First-principles data

According to r2SCAN, Co3NiB2 [Cmmm] (remark: doubtful: it includes the strain energy of another functional's geometry) has an enthalpy of formation of -0.21 eV atom⁻¹. At the PBEsol level, a (100)-oriented Ta2NbC3 surface [C2/m] (film thickness 13.3 Å) shows a surface formation energy of 1.74 J m⁻². At the r2SCAN+rVV10+SOC level, an ultrathin sheet of SnPtS2Se2 [C2/m] (layer number N = 1) (remark: doubtful: it includes the strain energy of another functional's geometry) shows an enthalpy of formation of -0.41 eV atom⁻¹. According to PBE+D3, an ultrathin sheet of InGaSSe [R3m] (layer number N = 1) (remark: doubtful) has an E_vac − E_CBM of 4.01 eV. At the r2SCAN+rVV10 level, gallium on the germanium site (Ga_Ge) (next to 1 S and 2 Se) in SnGe3SSe3 [Pm] (1-in-12 replacement) shows a substitution energy of 0.06 eV. At the LDA level, Sb substituting for Se (site 5 of 5) in TiSn2SSe5 [P3m1] (1 in 20) shows a substitution energy of 1.40 eV. At the LDA level, phosphorus on the tellurium site (P_Te) in a sheet of CuTe (with 6.25% phosphorus) shows a DOS near EF (about ±0.4 eV) of 0.336 states/eV per atom. At the HSE06 level, a slab model of the (11-20) surface of Ga2PSb (approx. thickness: 8 Å, orientation: {110} (parent cubic basis), substitution: As for outermost Sb) shows an E_vac − E_CBM of 3.81 eV. According to LDA, a neutral magnesium-on-tin antisite (Mg_Sn) in Mg2SnSiO6 [R3] (40-atom simulation cell) has a total spin moment ms of the cell of 2 Bohr magnetons and a largest single-site spin moment (m_max) of 0.229 Bohr magnetons. According to r2SCAN, a (11-20)-oriented CdHg2Te3 surface [P3m1] (film thickness 9.2 Å) has a surface formation energy of 0.18 J m⁻². According to LDA, a (110)-oriented ScGa surface [Pm-3m] (film thickness 9.5 Å) (remark: doubtful: it includes the strain energy of another functional's geometry) has a surface formation energy of 1.45 J m⁻². According to PBEsol+SOC, a (111) film of Rb2S (about 9 Å thick, with Na for the outermost Rb) has a calculated minimum direct energy gap of 1.810 eV. According to PBE, a (100)-oriented WIrO4 surface [Cmmm] (film thickness 6.5 Å) has a DOS near EF (about ±0.2 eV) of 0.532 states/eV per atom. At the PBEsol level, a sheet of Bi4Te5S shows a calculated E_gap of 1.03 eV. According to PBEsol, the (100) surface of La3SiI5 [P-1] (7.8 Å film) (remark: doubtful) has a work function Φ of 3.27 eV. At the MACE-MPA-0 (machine-learned potential) level, a neutral missing germanium atom (v_Ge) (site 3 of 5) in Ge5Si3 [P3m1] (32-site supercell, μ_Si at the Si-rich limit) shows a defect formation enthalpy ΔHf of 1.98 eV.